indium interstitial in amorphous Ru50Zr50 (initially placed in the largest voids and relaxed, averaged over sites) was studied in r2SCAN (remark: not checked against measurements; a learned potential made the glass), where its solution energy referenced to bulk In equals 0.00 eV.
Within HSE06 on r2SCAN+rVV10 geometries, polar orthorhombic Hf0.75Zr0.25O2 with Si substituting for 6.25% of the cations (fully relaxed, one Hf23Zr7Si2O64 SQS, uniform shift-across (SA) switching path through Pbcm, O passing through the cation planes) (remark: not checked against measurements) is found to have a ferroelectric switching barrier of 210.4 meV per formula unit.
Within PBEsol, F in fcc Al (at the Σ3 (111)[1-10] coherent twin STGB) (with 1.21 solute atoms per square nanometre) (remark: the same calculation in r2SCAN missed its lab check; the solute's site lies off the boundary plane) is found to have a segregation energy at the most favorable segregation site, referenced to the lowest-energy bulk Al site (negative means segregation is favorable) of -0.04 eV.
the gas-phase protolysis Zn(C2H5)2 + H2O2 → Zn(C2H5)(OOH) + C2H6 was studied in PW6B95-D3(BJ)//ωB97X-D3(BJ), where its reaction enthalpy ΔHr (298 K) equals -82.7 kJ mol⁻¹.
Within r2SCAN, an extra Ge atom in amorphous Zr2Al2O7 (Fermi level at mid-gap) (remark: not checked against measurements; a learned potential made the glass) is found to have an energetically favored charge state of 2 e.
The Lu-Li pair (Lu_Hf–Li_i) in monoclinic hafnia [P2_1/c] (charge +1, spin 1/2, about C1 symmetry, nucleus: O with 3 Hf at 2.06 to 2.14 Å, 2.65 Å from the atom with the most spin) was studied in PBEsol on HSE06 geometries, where its ¹⁷O Fermi contact term equals -4.79 MHz, its ¹⁷O anisotropic hfi parameter (A∥ − a)/2 equals -14.5 MHz, its ¹⁷O quadrupole coupling constant equals 1.07 MHz and its local spin population from Voronoi analysis equals 0.092 electrons.
An ordered monolayer of the alcohol C10H5F17O (R-OH → RO* + H*, R = 1H,1H,2H,2H-perfluorodecyl, H* on a surface anion) on clean (001) surface of monoclinic ZrO2 (surface density 3.73 molecules per nm², 1 in each cell) was studied in rev-vdW-DF2, where its number of gauche defects in the chains equals 0 per cell, its mean number of adsorbate–substrate bonds equals 2 per molecule and its mean bonding distance between oxygen in the molecule and zirconium in the surface equals 2.20 Å.
Within LAK on r2SCAN geometries, an In atom (bonded to 6 O; 3.28 Å from the defect) at an O vacancy with one H 3.9 Å away (charge -1; as H on metal; the missing O was bonded to 1 In, 2 Ga and 1 Zn; the metals nearest to the vacant site are Ga at 1.8 Å, In at 2.0 Å, In at 2.2 Å, Zn at 2.5 Å and In at 3.2 Å) in amorphous In-Ga-Zn oxide (In:Ga:Zn = 1:2:1) (remark: such values missed their lab check, which had only other elements; a learned potential made the glass; the structure isn't a minimum in HSE06; metals trap two of the electrons, and in HSE06 such forms are almost never as stable as charge +1) is found to have a ¹¹⁵In quadrupole coupling C_Q (eQV_zz/h) of -274 MHz.
Ni(dmap)2/Si2H6 thermal ALD of NiSi on Ni/Si-terminated NiSi(010) (b < a < c setting) (doses: 10 Pa for 2 s then 100 Pa for 10 s, with 5 s purges, dmap: 1-dimethylamino-2-propoxide) was studied in a mean-field microkinetic model on rev-vdW-DF2 (worse than guessing on published processes) (remark: this model missed its lab check; growth from the precursor alone may be false; the precursor already loosens a ligand as it lands; the model has no sink for the precursor's carbon, so any that stays limits growth; saturation is unsure, as dense layers rebuild the surface; by-products leave only because the model's crowding weakens their binding; unlimited, CVD-like growth from an endless supply of gas, off the film's composition, with solid C favoured; the amount may depend on the film's assumed reach), where its net number of Ni atoms deposited per unit area per cycle at 100 °C equals 41 atoms/nm², its net number of Si atoms deposited per unit area per cycle at 100 °C equals 82 atoms/nm², its net number of Ni atoms deposited per unit area per cycle at 200 °C equals 45 atoms/nm², its net number of Si atoms deposited per unit area per cycle at 200 °C equals 90 atoms/nm², its net number of Ni atoms deposited per unit area per cycle at 300 °C equals 64 atoms/nm² and its net number of Si atoms deposited per unit area per cycle at 300 °C equals 130 atoms/nm².
MoO2Cl2 on GaN(0001) with H bonded to the outermost Ga layer, one free Ga site per four (non-dissociative adsorption, θ = 0.95 nm⁻²) was studied in r2SCAN+rVV10 (remark: the slab has an unscreened polarization field; at best metastable, as a reacted form is lower in r2SCAN+rVV10; a bond of the surface opens), where its adsorbate charge state from Bader charge analysis (net charge, electron gain negative) equals -0.20 e and its adsorbate-induced shift of the vacuum level equals -0.65 eV.
Within r2SCAN+rVV10, one He atom in Y2Si2O7 (amorphous) (guest stationary in the most stable position of one cell, its centre 2.56 Å from the nearest atom of the empty glass, nearest guest–host pair He–O at 2.60 Å) (remark: a learned potential made the glass) is found to have a Bader topological charge of He of -0.02 e, a Δr_max of the host atoms of 0.04 Å and a deformation energy of the glass of 0.01 eV.
Within optB86b-vdW on r2SCAN geometries, substitutional Cr on the Zr site in zirconium nitride [Fm-3m] (remark: not checked against measurements) is found to have a Cr impurity formation energy, referenced to bulk Cr and bulk Zr of 3.48 eV.
the Ag(001)/P4mm-PbTiO3(001)/Ag(001) junction in short circuit (16 cation layers, TiO2 at the bottom and PbO at the top, fcc Ag coherently strained to the film, ideal abrupt interfaces, single-domain, P ↑ spontaneously reversed from P ↓, layers numbered upward from the bottom) was studied in r2SCAN+rVV10 (remark: not checked against measurements; the electrode is strained by up to 5.0%), where its mean net Bader charge on the cations of cation layer 1 equals 2.24 e, its mean net Bader charge on the cations of cation layer 2 equals 1.44 e, its mean net Bader charge on the cations of cation layer 3 equals 2.30 e, its mean net Bader charge on the cations of cation layer 4 equals 1.43 e, its mean net Bader charge on the cations of cation layer 5 equals 2.30 e and its mean net Bader charge on the cations of cation layer 6 equals 1.43 e.
Cleavage on the (111) plane of CuBe [Pm-3m] (with a stepped cut in a cell of 3.78 × 6.54 Å) was studied in PBEsol on rescaled r2SCAN geometries (remark: not checked against measurements), where its work of cleavage into two relaxed surfaces with the energetically most favourable structure found at the r2SCAN level equals 4.68 J/m².
the gas-phase abstraction Al(CH3CH(CH3)O)(CH3)2 + NH2 → Al(CH3CH(CH2)O)(CH3)2 + NH3 was studied in r2SCAN-D4//ωB97X-D3(BJ), where its reaction enthalpy ΔHr (298 K) equals -21.6 kJ mol⁻¹.
Within r2SCAN, interstitial Pd in ceria (cerium dioxide) [Fm-3m] is found to have a Bader charge on Pd for defect charge state q = +4 of 1.27 e, a Bader charge on Pd for defect charge state q = +3 of 1.06 e, a Bader charge on Pd for defect charge state q = +2 of 0.87 e, a Bader charge on Pd for defect charge state q = +1 of 0.63 e, a Bader charge on Pd for defect charge state q = 0 of 0.37 e and a Bader charge on Pd for defect charge state q = -1 of 0.31 e.
Within transition-state theory on r2SCAN+rVV10, the reaction W-O + H2S → W-SH + H-O of one molecule with one W-O bond in WO3 (amorphous) (one bond chosen as representative, 2.02 Å long, coordination 5 O at the attacked W and 2 W at the leaving O, angle at that O 170°) (remark: not checked against measurements; a learned potential made the glass; other bonds change too; its cells are open ones, with large voids; the search is unsure in glasses with a metal; rough, as the saddle's unstable mode wasn't resolved; the attacked bond doesn't fully break; no tunnelling or back reaction) is found to have a log10 of the rate constant in s⁻¹ from the pre-reaction complex at 400 °C of 3.3, a log10 of the number of reactions per bond per second at 400 °C when equilibrated with the gas at 1 bar of 1.2, a log10 of the rate constant in s⁻¹ from the pre-reaction complex at 900 °C of 6.8 and a log10 of the number of reactions per bond per second at 900 °C when equilibrated with the gas at 1 bar of 2.8.
Cleavage through a sheet of Bi on Co sites in the (0001) plane of Co [P63/mmc] (4.78 Bi per nm² or 1 per 4 primitive cells of the plane, neutral cell, cut between atomic planes 1.98 Å apart) was studied in RPBE on rescaled PBEsol geometries (remark: not checked against measurements), where its change in the work of rigid separation from the pure host value, per bismuth atom equals -1.88 eV, its rigid-block cohesive strength estimated at the separation of maximum traction in PBEsol equals 19.7 GPa and its relative change in peak traction with respect to the pure crystal, estimated at the PBEsol peak opening equals -31.9 %.
Within TASK, near-interface N vacancy in Al2SiO5/GaN(0001) (1.5 Å from the Al2SiO5/Ga-face GaN(0001) interface (interface 1), on the GaN side) (remark: one site in one model; a metastable level in HSE06; the defect moves or rebonds away from this site; includes a wider rearrangement of the stack; the same calculation in HSE06 missed its lab check) is found to have a trap energy ET − EV for the +3/+2 transition, with respect to the GaN valence band of 2.18 eV and a trap energy ET − EV for the +2/+1 transition, with respect to the GaN valence band of 2.05 eV.
The reaction Zr-O-H* + SiMe3(NMe2) → Zr-O-SiMe3* + HNMe2 (next cycle's ligand exchange; following O-H* + ZrCl4 → O-ZrCl3* + HCl and then O-ZrCl3* + H2O → O-ZrCl2(OH)* + HCl and then O-ZrCl2(OH)* + H2O → O-ZrCl(OH)2* + HCl and then O-ZrCl(OH)2* + H2O → O-Zr(OH)3* + HCl; the grafted Zr is bonded to one O and one OH of the surface) on low-cristobalite SiO2(101) carrying 4.9 single (Q³) SiOH groups per 100 Å² (in-plane supercell area of 1.63 nm²) was studied in HSE06-D3(BJ)//r2SCAN+rVV10, where its calculated electronic gap of the thin slab model with its surface states prior to the reaction step equals 7.47 eV, its E_HOMO (slab, vs. vacuum, before reaction) equals -8.60 eV, its slab LUMO energy relative to vacuum before the reaction step equals -1.13 eV, its calculated electronic gap of the thin slab model with its surface states following the reaction and release of any volatile product equals 6.53 eV, its post-reaction HOMO level of the slab relative to E_vac (any gaseous by-product removed) equals -7.70 eV and its vacuum-referenced LUMO level of the slab after the step and desorption of any gaseous product equals -1.17 eV.
Within HSE06, the La-Ta pair (La_Hf–Ta_Hf) in ordered Hf0.5Zr0.5O2 [Pc] (ordered alloy, ground-state structure in each charge state) (remark: the spin is unsure; the supercell may bias an open shell's anisotropy; its two charges lie on unlike sites or axes; not checked against measurements) is found to have a thermodynamic transition level ε(-1/-2) relative to the valence band maximum at a hydrostatic volumetric strain of -1.5% of 5.190 eV, a thermodynamic transition level ε(-1/-2) relative to the valence band maximum at a hydrostatic volumetric strain of +1.5% of 5.158 eV, a (-1/-2) charge transition level above the VBM at -2% biaxial strain in the (001) plane of 5.036 eV, a (-1/-2) charge transition level above the VBM at +2% biaxial strain in the (001) plane of 5.200 eV, an ε(-1/-2) − E_VBM under [100] uniaxial stress at -1% strain of 5.170 eV and an ε(-1/-2) − E_VBM under [100] uniaxial stress at +1% strain of 5.179 eV.
Within r2SCAN+rVV10, Ti(OiPr)4 adsorbed on a free monolayer of WS2 (non-dissociative adsorption, θ = 0.72 nm⁻²) is found to have a deformation energy of the substrate of 0.00 eV, an adsorbate contribution to the deformation energy of 0.07 eV, an adsorbate-slab interaction energy, excluding deformation energies of -1.03 eV and a nonlocal correlation contribution to the adsorption energy (dispersion) of -0.80 eV.
a Si DB backed by three O atoms near the Si(110)/SiO2 interface (4.3 Å into the amorphous SiO2 from interface 2, total charge 0, reaction: Si-H + HCl → Si-Cl + H2) was studied in HSE06 + transition-state theory with a kT/h prefactor (remark: one path at one site in one model; the reactants have a lower arrangement; not checked against measurements), where its base-10 logarithm of the zero-point-corrected forward rate in s⁻¹ at 125 °C equals 0.7 and its base-10 logarithm of the zero-point-corrected forward rate in s⁻¹ at 400 °C equals 5.9.
gaseous SO2F (name: fluorodioxosulfur) was studied in G0W0@ωB97X-D3(BJ)//ωB97X-D3(BJ) (remark: not checked against measurements), where its EB of occupied level 1 (numbered from the HOMO, degenerate levels grouped) equals 12.0 eV, its EB of occupied level 2 (numbered from the HOMO, degenerate levels grouped) equals 13.5 eV, its EB of occupied level 3 (numbered from the HOMO, degenerate levels grouped) equals 14.3 eV, its EB of occupied level 4 (numbered from the HOMO, degenerate levels grouped) equals 15.1 eV, its EB of occupied level 5 (numbered from the HOMO, degenerate levels grouped) equals 15.9 eV and its EB of occupied level 6 (numbered from the HOMO, degenerate levels grouped) equals 16.4 eV.
The reaction SiH2CH3* → SiH2* + CH3* (decomposition of an adsorbed fragment; the group's CH3 moves to a surface Si atom that is two bonds from its site, and its Si atom bonds to a surface Ge atom that is two bonds from its site) at the two atoms of one dimer (Si-SiH2CH3 and Si-H) on otherwise clean Si0.5Ge0.5(001)-2×1 with its in-plane lattice constant fixed to that of Si (strain −2.0%) (A = 2.36 nm² per surface cell) was studied in HSE06-D3(BJ)//r2SCAN+rVV10 (remark: not checked against measurements; one random arrangement of the alloy; the reference surface relaxed to a lower form), where its ΔE to the best-site product found equals -0.39 eV.
a short-circuited WN(0001)/Al0.86B0.14N(0001)/WN(0001) capacitor with a wurtzite film and W-terminated electrodes (8 cation planes thick, ordered alloy with zigzag chains of the rarer cation, NiAs-type WN strained to fit the film, single domain, at the interface that the polarization points toward) was studied in r2SCAN+rVV10 (remark: not checked against measurements; the electrode is strained by up to 5.5%; an interface reacted), where its out-of-plane separation Δz between the film's outermost cations and the electrode's terminating plane equals 2.61 Å, its buckling of the first electrode layer equals 1.21 Å, its net Bader charge on the half of the electrode adjacent to the interface equals -4.00 e/nm², its mean Bader charge on the outermost nitrogen atoms of the film equals -2.34 e and its maximum vertical offset Δz of the film's N from its outermost cations (positive toward the electrode) equals -0.37 Å.
a near-interfacial V_O center in the Al2O3 (amorphous)/β-Ga2O3(-201) stack (a-Al2O3 side, 3.7 Å from interface 1, site with 3 Al nearest neighbors) was studied in HSE06 (remark: one site in one model), where its total spin magnetization in charge state +2 equals 0.00 Bohr magnetons and its shortest Al-Al distance across the vacancy in charge state +2 equals 4.25 Å.
A Si atom (in BrSi; bonded to Br, and to 4 Mo of the surface) of reacted SiBr4 (split into BrSi (on Mo) and 3 × Br (on Mo)) on bare Mo(110) (coverage 0.89 per nm²) was studied in r2SCAN on r2SCAN+rVV10 geometries (remark: other products may be lower), where its Q_Bader of Si (ground state) equals 0.24 e, its final-state Bader charge of Si, including the core-hole charge equals -0.44 e and its Bader electrons gained by the adsorbate upon core-hole creation (overestimates the charge transfer) equals 1.37.
Within r2SCAN, Na diffusing by the vacancy mechanism in vanadium nitride [P-6m2] (on the V sublattice, in a pair with one V vacancy) (remark: a structure wasn't relaxed in its final electronic state) is found to have a net atomic charge of Na from Bader analysis, lowest-energy state of 0.80 e, a Na magnetic moment in the lowest-energy configuration of 0 Bohr magnetons, a relaxation volume in the lowest-energy state of 2.3 Å3, a nearest sodium-nitrogen separation in the lowest-energy state of 2.12 Å and a nearest sodium-vanadium separation in the lowest-energy state of 2.61 Å.
Within r2SCAN+rVV10, rutile TiO2 with 2 La for Ti and 1 O vacancy in 8 formula units (lowest arrangement found, (101) film clamped to the lattice of MoO2, space group P1, the ideal rutile cell's axes) (remark: not checked against measurements; the rutile cell is probably only metastable; the rutile cell is partly reconstructed; for one orientation of the dopants; the film keeps a shear from its dopants' order) is found to have a lattice parameter a of 4.931 Å, a lattice parameter b of 4.862 Å and a cell length c of 3.180 Å.
An O atom (bonded to 3 In and 1 Zn; 3.23 Å from the defect) at an O vacancy (charge +2; the missing O was bonded to 1 In and 3 Zn; nearest metals Zn at 1.8 Å, Zn at 2.0 Å, In at 2.7 Å, Zn at 2.7 Å and In at 3.3 Å) in a-InZnO (In:Zn = 2:1) was studied in HSE06 on r2SCAN geometries (remark: such values missed their lab check; a learned potential made the glass), where its ¹⁷O quadrupolar coupling constant C_Q equals -3.13 MHz.
Within HSE06, the V_O + 2F defect close to the Si4O5N2/Si(001) interface (within non-crystalline Si4O5N2, 4.7 Å from interface no. 1) (remark: one site in one model; its depth differs with its charge) is found to have a total spin magnetization in charge state 0 of 0.00 Bohr magnetons.